Calculations on NiH3IO6·6H2O (Pc, No. 7) with HSE06 yield a calculated least direct gap of 4.33 eV and a calculated band gap with spin-orbit coupling of 4.30 eV.
Calculations on Mn2CrSe4 (P1) with HSE06 yield a calculated least direct gap of 0.35 eV.
With HSE06, we obtain for K2YNb5O15 (Cmmm) a calculated least direct gap of 3.83 eV and a calculated band gap with spin-orbit coupling of 3.09 eV.
Calculations on Mg(VO)2(PO4)2 (C2, No. 5) with HSE06 yield a calculated least direct gap of 3.76 eV.
With HSE06, we obtain for Tl3I2Cl (C2/c, No. 15) a calculated least direct gap of 2.71 eV, a calculated band gap with spin-orbit coupling of 2.40 eV and a calculated least direct gap with spin-orbit coupling of 2.40 eV.
With HSE06, we obtain for RbSmMo2O8 (Pbcn, No. 60) (remark: 4f levels left out) a calculated least direct gap of 5.11 eV.
Calculations on C14H10CdN2O5 (P2/c, No. 13) with HSE06 yield a calculated least direct gap of 2.99 eV and a calculated band gap with spin-orbit coupling of 2.86 eV.
With r2SCAN+U+rVV10, we obtain for V(SO4)2 (C2/m) a calculated least direct gap of 1.65 eV.
Calculations on glaserite-type K3TmV2O8 with HSE06 (remark: 4f levels left out) yield a calculated least direct gap of 5.09 eV.
Calculations on LiPaICl4 (C2/m, No. 12) with r2SCAN+rVV10 yield a calculated least direct gap of 0.92 eV and a calculated band gap with spin-orbit coupling of 0.77 eV.
With HSE06, we obtain for Sr2Pb2GdCu3O8 (P4/mmm, No. 123) a calculated least direct gap of 2.24 eV.
Calculations on BrCl (Cmcm, No. 63) with HSE06 yield a calculated least direct gap of 3.08 eV and a calculated band gap with spin-orbit coupling of 2.95 eV.
With r²SCAN, we obtain for Na2Cu3Ge4O12 (P-1, No. 2) a calculated least direct gap of 1.62 eV.
Calculations on Ag2PbZrF8 (Pmmm) with HSE06 yield a calculated least direct gap of 4.90 eV, a calculated band gap with spin-orbit coupling of 4.58 eV and a calculated least direct gap with spin-orbit coupling of 4.76 eV.
With HSE06, we obtain for Fr2Ag2TiSe4 (C222, No. 21) a calculated least direct gap of 2.70 eV, a calculated band gap with spin-orbit coupling of 2.13 eV and a calculated least direct gap with spin-orbit coupling of 2.70 eV.
Calculations on Ag8Se2S (Cm) with HSE06 yield a calculated least direct gap of 0.67 eV and a calculated band gap with spin-orbit coupling of 0.45 eV.
Calculations on Lu2O2(CO3) (Fmm2) with HSE06 yield a calculated least direct gap of 5.92 eV and a calculated band gap with spin-orbit coupling of 5.84 eV.
With HSE06, we obtain for Na3Hg2IrO6 (C2/m, No. 12) a calculated least direct gap of 0.82 eV.
With r2SCAN+rVV10, we obtain for Na3CdIn3Br8 (R-3m) a calculated least direct gap of 2.93 eV.
With HSE06, we obtain for Ag4B9Se9 (P-1, No. 2) a calculated least direct gap of 2.06 eV and a calculated band gap with spin-orbit coupling of 1.73 eV.
With HSE06, we obtain for BaSr2BiO6 (P21/c, No. 14) a calculated least direct gap of 0.12 eV.
Calculations on CsCdAsBr6 (P312, No. 149) with HSE06 yield a calculated least direct gap of 4.02 eV, a calculated band gap with spin-orbit coupling of 3.77 eV and a calculated least direct gap with spin-orbit coupling of 3.85 eV.
Calculations on CeAuSn (P63mc, No. 186) with r²SCAN yield a calculated least direct gap of 0.11 eV and a calculated band gap with spin-orbit coupling of 0.09 eV.
With HSE06, we obtain for PbMgF4 (Cmc21, No. 36) a calculated least direct gap of 6.47 eV, a calculated band gap with spin-orbit coupling of 5.91 eV and a calculated least direct gap with spin-orbit coupling of 6.02 eV.
Calculations on Rb2SiF6 (Fm-3m, No. 225) with GW (G0W0 from r2SCAN) yield a calculated least direct gap of 12.51 eV, a quasiparticle weight at valence top of 0.83, a quasiparticle weight at conduction bottom of 0.91, a calculated band gap with spin-orbit coupling of 12.50 eV and a calculated least direct gap with spin-orbit coupling of 12.50 eV.
Calculations on Nb3MoS6 (P6322) with HSE06 yield a calculated least direct gap of 0.10 eV.
Calculations on RbPCl4 (C2/m, No. 12) with HSE06 yield a calculated least direct gap of 4.44 eV and a calculated band gap with spin-orbit coupling of 4.41 eV.
Calculations on AmS2 (P21/c, No. 14) with HSE06 yield a calculated least direct gap of 0.68 eV.
Calculations on Rb3Np2PuTe6 (P-31m, No. 162) with HSE06 yield a calculated least direct gap of 2.01 eV.
With r²SCAN, we obtain for Rb2PbHgO4 (C2, No. 5) a calculated least direct gap of 1.88 eV and a calculated band gap with spin-orbit coupling of 1.45 eV.
Calculations on CmClF2 (Cmcm, No. 63) with HSE06 yield a calculated least direct gap of 6.50 eV and a calculated band gap with spin-orbit coupling of 5.63 eV.
Calculations on Ba2MnAs2 (Ibam, No. 72) with HSE06 yield a calculated least direct gap of 1.23 eV.